{"formula": "amorphous ternary oxide containing indium and zinc in a mole ratio of 1 to 5", "case": "O atom (bonded to 3 Zn; 3.21 Å from the defect) at an O vacancy (charge 0; the missing O was bonded to 4 Zn; nearest metals Zn at 1.6 Å, Zn at 1.7 Å, Zn at 1.8 Å, Zn at 2.0 Å and Zn at 3.4 Å)", "xc": "r²SCAN", "remark": "not checked against measurements; a learned potential made the glass; with the core hole its sign may differ", "initial-state contribution to the O 1s binding energy shift from the average over O atoms in the defect-free film [eV]": -0.37, "O 1s binding energy shift in the initial-state approximation, relative to the same atom without the defect [eV]": 0.11}